Calculated properties

MnGeO3 in C2/c, (001) surface, ending in O over O and O by r²SCAN+U → μ$_{loc}$ (topmost Mn atoms) 4.06 μ_B
orthorhombic Hg$_{2}$GeO$_{4}$ in Fddd, Hg antisite on the Ge site by hybrid DFT (HSE06) → (-/2-) charge transition level above the VBM 1.64 eV, (-/2-) charge transition level below the CBM 0.64 eV
Cu2BeSnSe4 in I-4, Cu on Be's site, in the growth that favours it most by r²SCAN with HSE06 band edges (remark: further charges may be stable) → formation energy at the VBM for charge state -1 0.81 eV
α-alumina, Cl atom occupying an O lattice site adjacent to a Si atom occupying an Al lattice site by hybrid DFT (HSE06) → binding energy of the complex (> 0 is attractive) for (Cl$_{O}$–Si$_{Al}$)$^{2+}$ formed from Cl$_{O}^{+}$ + Si$_{Al}^{+}$ -0.44 eV, binding energy of the complex (> 0 is attractive) for (Cl$_{O}$–Si$_{Al}$)$^{0}$ formed from Cl$_{O}^{+}$ + Si$_{Al}^{-}$ 1.48 eV
monoclinic Ba$_{2}$SiTe$_{2}$Se$_{2}$(1 0 -1) surface in P2$_{1}$/m, top layer Ba, then Te, from the bulk band edges by r²SCAN+rVV10 → ionization energy 4.2 eV
triclinic BaSi$_{7}$P$_{10}$ in P1, Gd atom occupying a Ba lattice site by r²SCAN with HSE06 band edges → unpaired electron count excluding 4f shells at charge +1 0.00, unpaired electron count excluding 4f shells at charge 0 1
fcc aluminum, Ru–vacancy pair moving on the Al sublattice by DFT (r2SCAN) → barrier to long-range migration in three dimensions 2.09 eV, energy of the highest-lying transition state in which the impurity atom moves 2.09 eV, activation energy for diffusion (E$_{a}$) 2.85 eV, vacancy formation energy (VFE) 0.79 eV, binding energy of the solute-vacancy pair (positive when bound) 0.03 eV
4H-SiC in P63mc, S on C's site next to a vacancy of C by hybrid DFT (HSE06) (remark: S_C–v_C(+4) may not be converged; shallow levels aren't counted) → upper limit of the stable charge-state range 4 e
hexagonal gallium nitride, B atom occupying a Ga lattice site adjacent to interstitial F by DFT (r2SCAN) (remark: B_Ga–F_i(+1) can rearrange into a lower defect; B_Ga–F_i can rearrange into a lower defect; the host may rearrange around B_Ga–F_i(+1); F_i can rearrange into a lower defect) → binding energy of the complex (> 0 is attractive) for (B$_{Ga}$–F$_{i}$)$^{+}$ formed from B$_{Ga}^{0}$ + F$_{i}^{+}$ 1.47 eV
NaGdO2 in I41/amd, (001) surface, ending in O over NaGd, from the bulk band edges by DFT (r2SCAN) → ionization energy 4.5 eV
(100)-oriented tetragonal Cs₂PdI₂Br₄ surface in I4/mmm, terminated by 2 Br over Cs₂PdI₂, from the bulk band edges by hybrid DFT (HSE06) → ionization energy 7.0 eV
tetragonal silicon diselenide in I-42d, interstitial Si, in the growth that favours it most by r²SCAN+rVV10 with HSE06 band edges → formation energy at the VBM for charge state -2 7.09 eV, formation energy at the VBM for charge state -3 11.02 eV